Task: estimate the TASK on r²SCAN geometries result for heavily Be-doped InAlP2 (P-4m2) with 6.25% substitution on the In sublattice (6.8×10²⁰ cm⁻³) (long-range-ordered alloy, regularly spaced neutral dopants, constrained to the pristine r2SCAN cell, no SO coupling) (remark: not checked against measurements).
Answer: energy of the conduction valley at 0.21 of the way from Γ to Z relative to the band edge (undoped host) 0.108 eV, change on doping in the energy of the conduction valley at 0.21 of the way from Γ to Z relative to the band edge -0.028 eV, energy of the conduction valley at R relative to the band edge (undoped host) 0.103 eV and change on doping in the energy of the conduction valley at R relative to the band edge -0.026 eV